Calculated properties

At the r2SCAN level, a neutral missing phosphorus atom (V_P) in BaRuRhP2 in #119 (25 atoms/cell) shows a density of states within about 0.4 eV of the Fermi level of 0.335 states/eV per atom. According to vdW-DF-cx, a neutral missing gold atom (V_Au) in Ba2AuInO4 in #123 (32 atoms/cell) (remark: doubtful: the moment doesn't fit the electron count, so bands are partly filled on this k-mesh) has a net spin moment of the cell of 0.788 μB and a largest spin moment on one atom of 0.162 μB. According to r2SCAN, Ca4NiS6 in #167 has a hole mass (harmonic mean over directions) of 0.660 m_e. At the TASK level, a MgY2F8(001) slab in #12 (t_film = 8.6 Å) shows an ionization potential of 8.4 eV.